Within r2SCAN+U, VOF2 (Cc) is found to have a me* at 3° from the (100) plane normal of 0.95 m_0, an electron effective mass me* along the b direction of 7.2 m_0 and an effective mass mn* for electrons 3° away from the c axis of 7.3 m_0. intermetallic Zr3Ru4Sn (#166) was studied in DFT (r2SCAN), where its electron mass m* in the basal (ab) plane equals 0.39 m_0 and its electron effective mass along c equals 0.40 m_0. Within r2SCAN+U, Li4Mn3V(PO4)4 (Pm) is found to have an electron effective mass me* along the b direction of 0.54 m_0, an electron effective mass along c of 0.54 m_0 and an electron effective mass along the a axis of 0.62 m_0. MnPaReO6 (manganese protactinium rhenium oxide) (#163) was studied in r2SCAN+U, where its electron mass m* in the basal (ab) plane equals 6.3 m_0 and its electron effective mass along c equals 11 m_0.